First-principles data

| Formula | Case | Functional | Remark | Result |
|---|---|---|---|---|
| interstitial-type O defect in an electrode/dielectric/electrode stack of Pt(111) and amorphous SiO₂ | 1.0 Å from the electrode's outer plane at interface 2, 9.9×10¹³ per cm² | LAK | one site in one model; run without spin | defect-induced gain in Bader electrons of the electrode -0.78; net atomic charge of O from Bader analysis -0.80 e |
| Cl on O's site in a stack of amorphous SiO2 between Mo(110) electrodes with 1.8 more O per nm² | 2.0 Å from the electrode's outer plane at interface 1, at a site bonded to 2 Mo + 1 Si, 8.9×10¹³ per cm² | PBEsol | one site in one model; the defect moves or rebonds away from this site; includes another atom's leaving its site | defect-induced gain in Bader electrons of the electrode -0.57; net atomic charge of Cl from Bader analysis -0.55 e |